* RbO$_{3}$Cl in No. 160: DFT-PBEsol elastic stiffness c33 12.74 GPa, elastic stiffness c44 10.87 GPa, Poisson's ratio (Hill) 0.251, speed of sound (longitudinal, polycrystalline) 2.912 km/s, isotropic aggregate V$_{S}$ 1.678 km/s, Debye characteristic temperature from elastic data 213.8 K
* ordered Ga$_{0.75}$Al$_{0.25}$P in No. 115: DFT-PBEsol elastic stiffness c33 133.3 GPa, elastic stiffness c44 64.99 GPa, Poisson's ratio (Hill) 0.250, empirical Vickers hardness estimate 7.723 GPa, speed of sound (longitudinal, polycrystalline) 6.440 km/s, isotropic aggregate V$_{S}$ 3.717 km/s
* ZnCu in P63/mmc: DFT-PBEsol elastic stiffness c33 251.7 GPa, elastic stiffness c44 52.90 GPa, polarization-averaged intraband plasma energy 9.072 eV, Drude ħω_p (ab-plane component) 8.939 eV, Drude plasma energy ħω_p along the c axis 9.333 eV, orientation-averaged ρλ product 7.086 10⁻¹⁶ Ω m²
* delafossite AgInO2 in R-3m, -0.5% biaxial strain in the (0001) plane: DFT-PBEsol elastic stiffness c33 327.7 GPa, elastic stiffness c44 10.66 GPa, E$_{strain}$ 0.631 meV/atom, half-trace of the in-plane stress tensor (compression negative) -0.989 GPa, Poisson's ratio (Hill) 0.386
* CaAl2Si2-type BaCd$_{2}$As$_{2}$: DFT-PBEsol elastic stiffness c33 85.32 GPa, elastic stiffness c44 24.11 GPa, Poisson's ratio (Hill) 0.266, speed of sound (longitudinal, polycrystalline) 3.752 km/s, isotropic aggregate V$_{S}$ 2.120 km/s, Debye characteristic temperature from elastic data 234.8 K
* chalcopyrite AgAlSe2 in I-42d: DFT-PBEsol elastic stiffness c33 72.97 GPa, elastic stiffness c44 23.06 GPa, Poisson's ratio (Hill) 0.366, speed of sound (longitudinal, polycrystalline) 4.138 km/s, isotropic aggregate V$_{S}$ 1.903 km/s, Debye characteristic temperature from elastic data 221.1 K
* ordered Mg$_{0.5}$Zn$_{0.5}$Se in No. 166, ε_[0001] = -2.4%, uniaxial: DFT-PBEsol elastic stiffness c33 135.6 GPa, elastic stiffness c44 36.56 GPa, E$_{strain}$ 4.050 meV/atom, tension-positive uniaxial stress -2.695 GPa, Poisson's ratio (Hill) 0.304, speed of sound (longitudinal, polycrystalline) 4.779 km/s
* TaW$_{2}$CN$_{2}$ in No. 187: DFT-PBEsol elastic stiffness c33 876.2 GPa, elastic stiffness c44 226.6 GPa, polarization-averaged intraband plasma energy 4.755 eV, Drude ħω_p (ab-plane component) 4.773 eV, Drude plasma energy ħω_p along the c axis 4.720 eV, orientation-averaged ρλ product 12.26 10⁻¹⁶ Ω m²
* cristobalite-type BPO4 in I-4: DFT-PBEsol elastic stiffness c33 158.8 GPa, elastic stiffness c44 61.17 GPa, Poisson's ratio (Hill) 0.109, speed of sound (longitudinal, polycrystalline) 7.029 km/s, isotropic aggregate V$_{S}$ 4.655 km/s, Debye characteristic temperature from elastic data 688.3 K
* otavite (cadmium carbonate): DFT-PBEsol elastic stiffness c33 101.7 GPa, elastic stiffness c44 34.94 GPa, Poisson's ratio (Hill) 0.347, speed of sound (longitudinal, polycrystalline) 5.485 km/s, isotropic aggregate V$_{S}$ 2.652 km/s, Debye characteristic temperature from elastic data 393.3 K
* TiTaCo$_{6}$ in No. 187: DFT-r2SCAN elastic stiffness c33 485.8 GPa, elastic stiffness c44 115.0 GPa, Poisson's ratio (Hill) 0.286, speed of sound (longitudinal, polycrystalline) 6.321 km/s, isotropic aggregate V$_{S}$ 3.460 km/s, Debye characteristic temperature from elastic data 510.0 K
* ScAlP2 in P3m1: DFT (LDA) elastic stiffness c33 107.2 GPa, elastic stiffness c44 9.07 GPa, Poisson's ratio (Hill) 0.402, speed of sound (longitudinal, polycrystalline) 6.272 km/s, isotropic aggregate V$_{S}$ 2.543 km/s, Debye characteristic temperature from elastic data 304.2 K
* ordered Ga$_{0.5}$Al$_{0.5}$N in No. 166: DFT-PBEsol elastic stiffness c33 588.5 GPa, elastic stiffness c44 146.1 GPa, Poisson's ratio (Hill) 0.211, speed of sound (longitudinal, polycrystalline) 9.104 km/s, isotropic aggregate V$_{S}$ 5.512 km/s, Debye characteristic temperature from elastic data 876.8 K
* ordered ZnS$_{0.5}$Se$_{0.5}$ in No. 115, -2% isotropic strain within the (001) plane: DFT-PBEsol elastic stiffness c33 110.8 GPa, elastic stiffness c44 42.55 GPa, E$_{strain}$ 5.237 meV/atom, half-trace of the in-plane stress tensor (compression negative) -1.898 GPa, Poisson's ratio (Hill) 0.324, speed of sound (longitudinal, polycrystalline) 4.910 km/s
* Ta$_{2}$PtAl$_{5}$ in No. 123: DFT-PBEsol elastic stiffness c33 224.8 GPa, elastic stiffness c44 56.87 GPa, Poisson's ratio (Hill) 0.319, speed of sound (longitudinal, polycrystalline) 5.082 km/s, isotropic aggregate V$_{S}$ 2.623 km/s, Debye characteristic temperature from elastic data 348.9 K
* TiWN in No. 109: DFT-PBEsol elastic stiffness c33 352.6 GPa, elastic stiffness c44 114.0 GPa, polarization-averaged intraband plasma energy 3.582 eV, Drude ħω_p (ab-plane component) 3.798 eV, Drude plasma energy ħω_p along the c axis 3.104 eV, orientation-averaged ρλ product 12.86 10⁻¹⁶ Ω m²
* Hf$_{2}$TiC$_{3}$ in No. 164: DFT-r2SCAN elastic stiffness c33 491.1 GPa, elastic stiffness c44 191.9 GPa, polarization-averaged intraband plasma energy 3.723 eV, Drude ħω_p (ab-plane component) 3.697 eV, Drude plasma energy ħω_p along the c axis 3.773 eV, orientation-averaged ρλ product 26.00 10⁻¹⁶ Ω m²
* BaAlGeH in P3m1, at 4 GPa: DFT-PBEsol elastic stiffness c33 73.08 GPa, elastic stiffness c44 55.77 GPa, Poisson's ratio (Hill) 0.213, speed of sound (longitudinal, polycrystalline) 5.023 km/s, isotropic aggregate V$_{S}$ 3.032 km/s, Debye characteristic temperature from elastic data 372.4 K
* ordered Sc$_{0.5}$Al$_{0.5}$N in No. 166, -0.8% isotropic strain within the (0001) plane: DFT-PBEsol elastic stiffness c33 534.4 GPa, elastic stiffness c44 152.0 GPa, E$_{strain}$ 2.300 meV/atom, half-trace of the in-plane stress tensor (compression negative) -4.695 GPa, Poisson's ratio (Hill) 0.217, speed of sound (longitudinal, polycrystalline) 10.48 km/s
* AlB$_{2}$N$_{3}$ in No. 119, +0.8% isotropic strain within the (001) plane: DFT-PBEsol elastic stiffness c33 579.6 GPa, elastic stiffness c44 240.9 GPa, E$_{strain}$ 1.696 meV/atom, half-trace of the in-plane stress tensor (compression negative) 4.748 GPa, Poisson's ratio (Hill) 0.197, speed of sound (longitudinal, polycrystalline) 13.08 km/s
* In$_{2}$Cu in No. 164: DFT-PBEsol elastic stiffness c33 132.0 GPa, elastic stiffness c44 22.97 GPa, Poisson's ratio (Hill) 0.379, speed of sound (longitudinal, polycrystalline) 3.234 km/s, isotropic aggregate V$_{S}$ 1.426 km/s, Debye characteristic temperature from elastic data 176.5 K
* NbTa$_{2}$C$_{3}$ in No. 139: DFT-PBEsol elastic stiffness c33 771.8 GPa, elastic stiffness c44 186.2 GPa, polarization-averaged intraband plasma energy 6.992 eV, Drude ħω_p (ab-plane component) 7.981 eV, Drude plasma energy ħω_p along the c axis 4.392 eV, orientation-averaged ρλ product 8.830 10⁻¹⁶ Ω m²
* TaSiC$_{2}$ in No. 115: DFT-PBEsol elastic stiffness c33 334.7 GPa, elastic stiffness c44 64.49 GPa, Poisson's ratio (Hill) 0.339, speed of sound (longitudinal, polycrystalline) 6.356 km/s, isotropic aggregate V$_{S}$ 3.138 km/s, Debye characteristic temperature from elastic data 456.5 K
* InGaAlN$_{3}$ in No. 156: DFT-PBEsol elastic stiffness c33 360.0 GPa, elastic stiffness c44 66.65 GPa, Poisson's ratio (Hill) 0.291, empirical Vickers hardness estimate 12.38 GPa, speed of sound (longitudinal, polycrystalline) 7.001 km/s, isotropic aggregate V$_{S}$ 3.800 km/s